r2SCAN with a full core hole gives an O atom (neighbours Zn at 1.92 Å (which has 4 O), In at 2.07 Å (5 O), In at 2.20 Å (6 O)) in amorphous InGaZnO₄ generated with a cooling rate of 270 K/ps (defect-free, quenched sample 1, 1 eV broadening, energy scale calibrated to ZnO's measured peak) (remark: such values missed their lab check; a learned potential made the glass) a photon energy at which the O K-edge absorption cross section first reaches 0.25 Mb of 531.30 eV, an O K-edge XAS intensity-weighted average energy (IWAE, 528–548 eV) of 538.37 eV, an oxygen K-edge absorption peak energy (1st of 2 peaks) of 533.3 eV and an energy of the 2nd of 2 maxima in the oxygen K-edge X-ray absorption spectrum of 537.8 eV.